| formula | symmetry | system | functional | remark | result | lab value |
|---|---|---|---|---|---|---|
| AgGa<sub>2</sub>In<sub>3</sub>S<sub>4</sub>Se<sub>4</sub> | P-4 | - | HSE06 | - | highest phonon frequency at q = 0 for the cell used in the calculation 341.8 cm⁻¹; alloy formation enthalpy from the P-42m parent compounds AgIn<sub>5</sub>S<sub>4</sub>Se<sub>4</sub> and AgGa<sub>5</sub>S<sub>4</sub>Se<sub>4</sub> 2.488 meV/atom | - |
| ordered Rb<sub>0.5</sub>Li<sub>0.5</sub>IO<sub>3</sub> | Pm | - | HSE06 | - | lowest zone-center optical phonon frequency (negative if imaginary) 40.70 cm⁻¹ | - |
| AlCuMg | Imma | under 20 GPa | vdW-DF2 | - | volume per atom 14 Å3/atom | - |
| O<sub>6</sub>PdPtTe<sub>2</sub> | P-1 | - | rVV10 | - | volume per atom 16 Å3/atom | - |
| C<sub>6</sub>MoNbTa<sub>4</sub> | P3m1 | - | PET-MAD-S 1.6 (machine-learned potential) | - | volume per atom 11 Å3/atom | - |
| Pb<sub>3</sub>Se<sub>3</sub>SnTe | R3m | - | r2SCAN | without LO-TO splitting | top zone-centre optical mode 151 cm⁻¹ | - |
| cubic aluminum nitride | F-43m | - | HSE06 | - | calculated E<sub>g</sub> 4.6 eV | band gap = 5.34 eV (zincblende) |
| AgAlBaMg<sub>2</sub> | I4mm | - | vdW-DF | doubtful: it relaxed to a cell whose proportions differ from the given one's by over 8% | volume per atom 28 Å3/atom | - |
| ordered CsAuZnTe<sub>1.5</sub>Se<sub>0.5</sub> | Cm | - | PBEsol | - | formation enthalpy -0.6 eV per atom | - |
| C<sub>2</sub>NbW | Pmm2 | - | r2SCAN | - | a 2.852 angstrom; lattice parameter b 2.977 angstrom; unit cell dimension c 5.170 angstrom; ρ 11.38 g cm⁻³; average distance from each atom to its closest neighbor 2.209 angstrom | - |
| ordered In<sub>0.75</sub>Al<sub>0.25</sub>P<sub>0.25</sub>As<sub>0.75</sub> | Pmm2 | under 1 GPa | LDA | - | volume per atom 25 Å3/atom | - |
| ordered Mg<sub>0.2</sub>Cd<sub>0.2</sub>Zn<sub>0.6</sub>Te | R3m | - | r2SCAN+rVV10 | - | calculated smallest valence-to-conduction band gap at the same k-point 1.501 eV | - |
| Hf2Ta2CN3 | P4mm | on the lattice of Hf2Zr2CN3 | vdW-DF3-opt2 | - | D(E) averaged from about 0.2 eV below to about 0.2 eV above E<sub>F</sub> 0.353 states/eV per atom | - |
| Br<sub>5</sub>CaClLi<sub>2</sub>Mg | P1 | - | r2SCAN | - | hole eff. mass (directional harmonic avg.) 1.325 m_e; highest phonon frequency at q = 0 for the cell used in the calculation 286.9 cm⁻¹; alloy formation enthalpy from the R3 parent compounds Li<sub>2</sub>CaMgCl<sub>6</sub> and Li<sub>2</sub>CaMgBr<sub>6</sub> 0.972 meV/atom | - |
| Mo<sub>3</sub>Nb<sub>2</sub>Ta | Amm2 | - | WC | - | D(E) averaged from about 0.2 eV below to about 0.2 eV above E<sub>F</sub> 0.651 states/eV per atom | - |
| silver hexafluorotantalate (AgTaF<sub>6</sub>) | R-3m | - | TASK | doubtful | CBM effective mass 2.22 m_e | - |